Simulation summary

* Mo1 Ta1 W1 Zr1 (space group P4mm): DFT-LDA volume 16.8 Å³ per atom
* Al3 Ba1 Zn1 (space group I4mm): HSE bulk modulus 54 GPa
* Sc2HfInC (space group P4/mmm): r²SCAN density of states within about 0.2 eV of the Fermi level 0.391 states/eV per atom
* Co4 Cu1 Nb1 (space group F-43m): HSEsol volume 12.2 Å³ per atom
* BiNbO4 (space group Cmc21), +0.75% uniaxial strain along [010]: GGA-PBEsol energy relative to the unstrained cell 0.238 meV/atom, uniaxial stress, positive in tension 0.720 GPa
* F6 Ti1 Y1 (space group Fm-3m): GGA-PBEsol (remark: without LO-TO splitting) highest zone-center phonon frequency 610 cm⁻¹
* Cl2 Ga1 I1 (space group C2/m), at a pressure of 3 GPa: rVV10 (remark: without LO-TO splitting) highest zone-center phonon frequency 393 cm⁻¹
* Pt2 Te1 (space group P63/mmc), +4.5% [1-100] uniaxial strain, lateral dimensions fixed: vdW-DF-cx density of states within about 0.2 eV of the Fermi level 0.532 states/eV per atom
* Al1 Cu6 Ge1 (space group P-6m2): SevenNet-0 (machine-learned potential) formation energy -0.10 eV per atom
* Cu3 Ti1 (space group Fm-3m): HSE12s elastic constant C13 129.9 GPa, elastic constant C33 139.7 GPa, elastic constant C44 76.76 GPa, Poisson's ratio (Hill average) 0.393
* P2 Se5 (space group Fdd2), lattice parameters set to As2Se5 values: r2SCAN50 calculated smallest direct gap 5.423 eV
* MgSeO4 (space group I-4), -1.5% biaxial strain in the (001) plane: HSE calculated smallest direct gap 6.310 eV